At the DFT (r2SCAN) level, Zn3Fe2SiS8 (Pc) shows an average volume per atom of 20.5 A^3/atom.
According to DFT (r2SCAN), Mg5B2 (C2/c) has a density ρ of 2.09 g/cm³, a decomposition energy ΔE_d (compound minus competing phases) of 305 meV atom⁻¹, an E_coh of 2.76 eV atom⁻¹ and a density of states at the Fermi level of 0.25 per eV per atom.